DFT results

F-Si(100) surface (2×1, 1 F on each dimer atom), etch step (*Si)2(*SiF)Si• + CH3Cl(g) → (*Si)2(*SiF)SiCl + CH3(g) (the dangling bond taking Cl from CH3Cl), periodic slab with a lateral area of 1.18 nm² by r2SCAN+rVV10 → barrier ZPE correction (referenced to the adsorbed initial state) -0.08 eV, zero-point vibrational energy (ZPVE) contribution to the transition state energy relative to isolated reactants -0.05 eV, ΔZPE_ads (before reaction) 0.03 eV, ΔZPE of reaction (isolated reactants to isolated products) -0.17 eV
Ge(100)-(2×1) slab fully Cl-capped at the dimers, one Cl per dimer atom, etch step Cl2(g) → Cl (held as an anion, near the surface but with no covalent bond to it) + Cl (on the site's own Ge and its neighbour Ge), with the surface's Ge-Ge parted (the first reaction of Cl2 near the Ge-Ge back bond of (*Ge)2(*GeCl)GeCl), lateral cell area of 1.28 nm² by r2SCAN+rVV10 (remark: the saddle covers only part of the step) → ZPE correction to E_a (from the adsorbed state) -0.01 eV, ZPE correction to E_TS (referenced to separated reactants) 0.01 eV
amorphous SiO2 surface with an OH density of 4.1 nm⁻², reaction O-H* + O-TaCl4* → (O)2TaCl3* + HCl (later ligand exchange; following O-H* + TaCl5 → O-TaCl4* + HCl; the grafted Ta is bonded to one O and one OH of the surface), 1.45 nm² slab cell by r2SCAN+rVV10 (remark: one patch of a glass that a learned potential made; the saddle may be that of another motion) → zero-point energy correction to the activation energy -0.11 eV
otherwise hydrogen-terminated GaN(0001) surface with one substitutional indium atom on the nearest same-sublattice top-layer site not bonded to the reaction site, reaction CH3* + H* → CH4(g) (recombinative desorption) at two neighbouring top atoms (Ga-CH3 and Ga-H), H coverage of 3/4 monolayer, surface supercell of 1.05 nm² by r2SCAN+rVV10 → zero-point energy correction to the activation energy -0.08 eV, change in the reaction energy on including ZPE, with the products fully separated 0.01 eV
otherwise bare Si(001)-2×1 surface with a full top layer of Ge atoms, reaction Al (second layer) + Ge (top layer) → Al (top layer) + Ge (second layer) (direct exchange between the top two layers; the two bonded atoms swap places directly, with no adatom or vacancy to help), 2.36 nm² slab cell by r2SCAN+rVV10 → zero-point correction to the activation barrier (from an intermediate) -0.04 eV, zero-point correction to ΔE_rxn -0.01 eV
amorphous Ta2O5 surface with an OH density of 4.7 nm⁻², reaction O-Hf(NEtMe)3* + H2O → O-Hf(NEtMe)2(OH)* + HNEtMe (co-reactant's ligand exchange; following O-H* + Hf(NEtMe)4 → O-Hf(NEtMe)3* + HNEtMe; the grafted Hf is bonded to one O and one OH of the surface), 1.27 nm² slab cell by r2SCAN+rVV10 (remark: one patch of a glass that a learned potential made) → zero-point vibrational contribution to the activation energy out of the adsorbed precursor state -0.06 eV, zero-point vibrational energy (ZPVE) correction to the TS energy, relative to the separated reactants 0.04 eV, ΔE_ZPE of adsorption, prior to reaction 0.11 eV, ΔZPE of reaction (separated reactants → separated products) 0.10 eV
clean AlN(10-10), reaction SiH4(g) → SiH3* + H* (dissociative adsorption; SiH3 goes to the Al atom and H to the N atom) at two top atoms that surface each other across a trough (bare Al and bare N), 1.23 nm² cell by r2SCAN+rVV10 → zero-point vibrational contribution to the activation energy out of the adsorbed precursor state -0.09 eV, zero-point vibrational energy (ZPVE) correction to the TS energy, relative to the separated reactants -0.04 eV, ΔE_ZPE of adsorption, prior to reaction 0.05 eV, zero-point vibrational contribution to the energy of reaction, with the separated reactants as the zero of energy and the product as the final state 0.11 eV
clean a-HfO2, etch step *HfBr2 + HBr(g) → *HfBr2-Br + H (on 1 O) (HBr splitting its H-Br bond; once the site has reacted with 2 HBr), lateral cell area of 1.19 nm² by r2SCAN+rVV10 (remark: one patch of a glass that a learned potential made) → zero-point correction to the activation barrier (from an intermediate) -0.06 eV, ZPE correction to E_TS (referenced to separated reactants) 0.10 eV, zero-point vibrational energy correction to the adsorption energy before reaction 0.05 eV
Si(001)-(2×1)-Cl surface, reaction SiH4(g) + Cl* → SiH3* + HCl(g) (exchange with a surface group; the two bonds swap partners) at a surface Ge atom next to Si, 2.36 nm² slab cell by r2SCAN+rVV10 (remark: other bonds change too; the saddle covers only a later part of the step) → zero-point vibrational contribution to the activation energy out of the adsorbed precursor state -0.05 eV, zero-point vibrational energy (ZPVE) correction to the TS energy, relative to the separated reactants -0.02 eV
H-covered 2×2 In0.5Ga0.5P(001) surface, reaction AsH3(g) + H* → AsH2* + H2(g) (exchange with a surface group; the molecule's H atom bonds to the surface group's H atom, and the rest of the molecule stays on the surface) at a surface P atom, one hydrogen bonded to each dimer, in-plane cell area 1.28 nm² by r2SCAN+rVV10 (remark: one random arrangement of the alloy) → zero-point vibrational contribution to the activation energy out of the adsorbed precursor state -0.06 eV, zero-point vibrational energy (ZPVE) correction to the TS energy, relative to the separated reactants -0.03 eV, ΔE_ZPE of adsorption, prior to reaction 0.04 eV, ΔZPE of reaction (separated reactants → separated products) -0.12 eV
β-Si3N4(0001) with 6.0 surface NH2 and 6.0 surface NH species per square nanometre, reaction N-H* + SiH(NMe2)3 → N-SiH(NMe2)2* + HNMe2 (first ligand exchange), 1.50 nm² slab cell by r2SCAN+rVV10 → zero-point vibrational contribution to the activation energy out of the adsorbed precursor state -0.09 eV, zero-point vibrational energy (ZPVE) correction to the TS energy, relative to the separated reactants -0.08 eV, ΔE_ZPE of adsorption, prior to reaction 0.02 eV, ΔZPE of reaction (separated reactants → separated products) -0.01 eV
W(110) with 3.5 I per nm² on its terrace, etch step *WI3 + *I → WI4(g) (the W is an adatom, and takes I from the terrace), 1.13 nm² cell by r2SCAN+rVV10 (remark: other bonds change too) → ZPE correction to the activation energy -0.01 eV
Pt(111) with 0.9 O/nm² on the terrace, etch step *PtO + *O → PtO2(g) (the Pt is an adatom, and takes O from the terrace), lateral cell area of 1.07 nm² by r2SCAN+rVV10 (remark: its electronic state is in doubt) → ZPE correction to the activation energy -0.04 eV, ZPE correction to the reaction energy with products fully separated -0.03 eV
Cl-terminated Si(001)-(2×1) under −3.0% in-plane strain, reaction Sn (second layer) + Si (top layer) → Sn (top layer) + Si (second layer) (direct exchange between the top two layers; the two bonded atoms swap places directly, with no adatom or vacancy to help), 2.22 nm² slab cell by r2SCAN+rVV10 → zero-point energy correction to the activation energy -0.04 eV, zero-point correction to ΔE_rxn -0.01 eV
Mo(110) clean surface, reaction Co(C5H5)(CO)* → Co(C5H5)* + CO* (further dissociation; following CoCp(CO)2 → Co(C5H5)(CO)* + CO*; the grafted Co is bonded to three Mo of the surface), 1.12 nm² slab cell by r2SCAN+rVV10 → zero-point energy correction to the activation energy -0.01 eV, zero-point correction to ΔE_rxn -0.01 eV
clean Si0.75Ge0.25(001)-(2×1) at the in-plane lattice constant of Si (−1.0% strain), reaction C (adatom) + Si (top layer) → C (top layer) + Si (adatom) (an adatom's exchange into the top layer), 2.36 nm² slab cell by r2SCAN+rVV10 (remark: one random arrangement of the alloy) → zero-point energy correction to the activation energy -0.03 eV, zero-point correction to ΔE_rxn -0.02 eV
clean InP(110) surface, reaction AsH3(g) → AsH2* + H* (dissociative adsorption; AsH2 goes to the In atom and H to the P atom) at two bonded surface atoms (bare In and bare P), periodic cell with a 1.47 nm² cross section by r2SCAN+rVV10 → ZPVE correction to ΔE‡ referenced to the adsorbed reactants -0.10 eV, ZPE contribution to the barrier height measured from the separated reactants -0.05 eV, ΔE_ZPE for reactant adsorption before reaction 0.05 eV, zero-point correction to the reaction energy (from the separated reactants to the product) 0.04 eV
4H-SiC(0001) with bilayer steps and an adsorbed H layer, reaction NH2(g) + H* → NH3(g) (abstraction by a radical) at a surface C atom at a step's edge, 2.62 nm² slab cell by r2SCAN+rVV10 → zero-point vibrational contribution to the activation energy out of the adsorbed precursor state -0.06 eV, zero-point vibrational energy (ZPVE) correction to the TS energy, relative to the separated reactants -0.02 eV, ΔE_ZPE of adsorption, prior to reaction 0.04 eV, ΔZPE of reaction (separated reactants → separated products) 0.11 eV
fluorinated β-Ga2O3(010), with 2.9 terminal F and 8.7 bridging F per nm², etch step HF(g) → F (on 1 Ga) + H (on 1 O) (HF splitting its H-F bond, starting over Ga and O), periodic slab with a lateral area of 1.37 nm² by r2SCAN+rVV10 (remark: the surface is metastable, as it has a lower form) → barrier ZPE correction (referenced to the adsorbed initial state) -0.07 eV, zero-point vibrational energy (ZPVE) contribution to the transition state energy relative to isolated reactants 0.01 eV, ΔZPE_ads (before reaction) 0.07 eV, zero-point energy difference, product minus isolated reactants 0.12 eV
hydroxylated rutile-SnO2(110) carrying 4.7 terminal OH nm⁻² and 4.7 bridging OH nm⁻², reaction O-Sn(NMe2)3* + H2O → O-Sn(NMe2)2(OH)* + HNMe2 (co-reactant's ligand exchange; following O-H* + Sn(NMe2)4 → O-Sn(NMe2)3* + HNMe2; the grafted Sn is bonded to one O and one OH of the surface), 1.29 nm² slab cell by r2SCAN+rVV10 (remark: sensitive to the slab's thickness) → zero-point vibrational contribution to the activation energy out of the adsorbed precursor state -0.12 eV, zero-point vibrational energy (ZPVE) correction to the TS energy, relative to the separated reactants 0.03 eV, ΔE_ZPE of adsorption, prior to reaction 0.14 eV